{"formula": "(110)-oriented ordered AlP0.5As0.5 surface", "sg": "Pmn21, No. 31", "case": "thickness t = 10.2 Å", "xc": "DFT-PBEsol", "valence band maximum below the vacuum level [eV]": 5.52}
{"formula": "(10-10)-oriented Hf2 S1 surface", "sg": "P63/mmc, No. 194", "case": "thickness t = 11.7 Å", "xc": "DFT-PBEsol", "remark": "doubtful: it includes the strain energy of another functional's geometry", "surface energy [J/m²]": 2.33}